Simulation summary

rhombohedral Cd6MgS7 [R3m]
functional: r2SCAN
orientationally averaged effective hole mass (harmonic average): 0.461 m_0
G_VRH: 17.52 GPa
Young's modulus E in the Hill approximation: 47.93 GPa
elastic stiffness coefficient c11: 89.65 GPa
elastic stiffness coefficient c12: 48.24 GPa

Ag2HgSnSe2S2 [C2]
functional: PET-OMAD-S+D3(BJ) (machine-learned potential)
ΔEf: -0.2 eV per atom